Crystal	System	Theory	Force pulling the Si back (at 59.55 fs) [eV/Å]	Force pulling the Si back (at 75.25 fs) [eV/Å]	Force pulling the Si back (at 93.17 fs) [eV/Å]	Force pulling the Si back (at 114.98 fs) [eV/Å]	Force pulling the Si back (at 142.18 fs) [eV/Å]	Force pulling the Si back (at 170.3 fs) [eV/Å]
Si(100)-(2×1) surface with all dimers doubly occupied by Cl (one per dimer atom)	recoil ejection of Si from the surface, single MD trajectory, 13.44 eV outward normal recoil of Si (4 Si-Si surface bonds, depth 3.15 Å below the top atom), cell area 1.18 nm², 0 K	r2SCAN molecular dynamics	1.22	0.56	0.92	0.43	0.21	0.28